First-principles data

Calculations on Al2In2PAs3(010) (#8) (8.2 Å slab) with HSE06@PBE yield a computed smallest direct gap of 2.164 eV. With MACE-MPA-0 (machine-learned potential), we obtain for MgHfZrO5 (Amm2) an elastic Debye temperature of 443.1 K. Calculations on InAlGa2Sb4 (#6) with SevenNet-l3i5 (machine-learned potential) yield an energy of mixing from GaAlSb2 and GaInSb2 in the R3m structure of 1.717 meV/atom. With HSE06 hybrid DFT, we obtain for ordered Cd0.5Hg0.5S (#156) a computed smallest direct gap of 1.222 eV. With DFT (PBE), we obtain for the (101) surface of ThCr2Si2-type LaCo2P2 (I4/mmm) (7.1 Å film) a density of states within about 0.2 eV of the Fermi level of 0.621 states/eV per atom and a largest spin moment on one atom of 0.002 μB. With DFT (PBEsol), we obtain for PtPd2NiSi3Ge (Pm) a formation energy of -0.6 eV/atom. With SevenNet-0 (machine-learned potential), we obtain for a neutral C vacancy (site 2 of 2) in Nb4C3N (#42) (supercell size: 24 atoms, reference: pure elements) a formation energy of 0.8 eV. Calculations on Fe9Y2Gd (#160) with SevenNet-0 (machine-learned potential) yield a formation energy of -0.1 eV/atom.